DFT results

Formula & Symmetry & System & Theory & E$_{vac}$ − E$_{CBM}$ [eV] \\
\hline
BaPt4As6 & C2/c & (110) surface, ending in half a plane of Pt over Pt, from the bulk band edges & DFT-r2SCAN & 4.49 \\
(100) spinel CdY$_2$S$_4$ surface & Fd$\bar{3}$m, #227 & terminated by half a layer of Cd over Y$_2$S$_4$, from the bulk band edges & DFT-HSE06 & 4.07 \\
(110) monoclinic double perovskite NiSr$_2$TeO$_6$ surface & - & terminated by half a layer of Ni over O, from the bulk band edges & r2SCAN+U & 2.41 \\
barium cyanamide (BaCN$_2$) & R$\bar{3}$c, #167 & (11$\bar{2}$0) facet, terminated by 2 N over Ba$_2$C$_2$, from the bulk band edges & DFT-HSE06 & 1.54 \\